Formula  Space group  Case  Theory  Conduction band minimum below the vacuum level [eV]
Al2Se3  -  (110) slab, thickness of about 7 Å, with substitution of the outermost Se by Te  PBEsol  3.8
Zn3HgCdTe5 (010)  Cm  4.4-Å-thick slab  HSE06  3.0